DFT results

## Pca2_1 HfO2 (111) slab in vacuum (4 cation layers), polar direction c, 45 Å² surface cell with 1 F⁻ attached to the positive face and 1 O exchanged for F on the negative face
one-shot HSE06 on r²SCAN+rVV10 orbitals and geometries results
remark: not checked against measurements; the k-mesh can miss a band edge
ionization energy at the positive polar face: 8.37 eV
ionization energy (IE) at the face with negative polarization charge: 7.78 eV
Eea (positively polarised face): 2.45 eV
electron affinity of the negative polar surface: 1.86 eV
calculated energy gap (counting any surface states): 5.93 eV

## substrate-free Hf0.5Zr0.5O2 film 6 cation layers thick, cut parallel to the (010) plane of the antipolar Pbca crystal, hkl relative to a 10.0 Å × 5.2 Å × 5.1 Å cell, alternating Hf and Zr cation planes, each surface covered with 2 H2O per 51 Å² cell
one-shot HSE06 on r²SCAN+rVV10 orbitals and geometries results
remark: not checked against measurements; sensitive to the arrangement of H; the k-mesh can miss a band edge
surface ionization potential on the side where the vacuum level lies higher: 7.89 eV
ionization energy of the surface with the lower vacuum level: 7.63 eV
EA (higher-vacuum-level surface): 2.38 eV
EEA on the low-vacuum-level side of the slab: 2.12 eV
calculated energy gap (counting any surface states): 5.51 eV

## a free-standing (-101) film of 8 cation layers cut from monoclinic (P21/c) ZrO2, with 2 H2O taken up on each face per 35 Å² cell
one-shot HSE06 on r²SCAN+rVV10 orbitals and geometries results
remark: not checked against measurements; sensitive to the arrangement of H; the k-mesh can miss a band edge
mean ionization potential (IP) of the top and bottom surfaces: 7.35 eV
Eea averaged over the two sides: 1.94 eV
calculated energy gap (counting any surface states): 5.41 eV

## unsupported ultrathin film of rutile-phase GeO2 (P42/mnm) consisting of 4 cation planes parallel to (110), bare slab, in-plane cell relaxed, areas from the unrelaxed cell
r²SCAN+rVV10 results
remark: not checked against measurements; the k-mesh can miss a band edge
mean ionization potential (IP) of the top and bottom surfaces: 8.34 eV
Eea averaged over the two sides: 5.94 eV
calculated energy gap (counting any surface states): 2.40 eV

## a free-standing (100) film of 6 cation layers cut from polar orthorhombic (Pca21) HfO2, polar axis c, 1×2 cell, bare, doped with 2 Y for Hf and 1 O vacancy per 51 Å² cell, dopants in the middle layers
one-shot HSE06 on r²SCAN+rVV10 orbitals and geometries results
remark: not checked against measurements; the doped film is only metastable; the k-mesh can miss a band edge
surface ionization potential on the side where the vacuum level lies higher: 8.45 eV
ionization energy of the surface with the lower vacuum level: 8.02 eV
EA (higher-vacuum-level surface): 3.37 eV
EEA on the low-vacuum-level side of the slab: 2.94 eV
calculated energy gap (counting any surface states): 5.08 eV

## a free-standing (-111) film of 6 cation layers cut from monoclinic (P21/c) HfO2, bare, doped with 1 Ta for Hf and 1 N for O per 44 Å² cell, dopants in the second cation layer
r²SCAN+rVV10 results
remark: not checked against measurements; the k-mesh can miss a band edge
ionization energy (IE) on the side nearer the dopant atoms: 6.88 eV
IP (far surface): 6.74 eV
E_vac − E_CBM at the surface near the dopants: 2.97 eV
EEA at the face opposite the dopant side: 2.83 eV
calculated energy gap (counting any surface states): 3.91 eV

## substrate-free brookite-type TiO2 film ((001) orientation, 3 cation layers), Miller indices referred to a 9.2 × 5.4 × 5.1 Å cell, clean surface
one-shot HSE06 on r²SCAN+rVV10 orbitals and geometries results
remark: not checked against measurements; it may have no barrier to the lower form; only metastable; the k-mesh can miss a band edge
mean ionization potential (IP) of the top and bottom surfaces: 7.61 eV

## wurtzite ZnO (0001) slab model (space group P63mc, 2 cation layers, no substrate), (2×2) surface cell of 36 Å², F⁻ added to the positive face and H⁺ to the negative face, 2 of each
r²SCAN+rVV10 results
remark: the same calculation in HSE06 missed its lab check; sensitive to the arrangement of H; the k-mesh can miss a band edge
ionization energy from the bulk VBM at the positive polar surface: 6.83 eV
ionisation energy from the bulk band edge (polarisation's negative face): 5.18 eV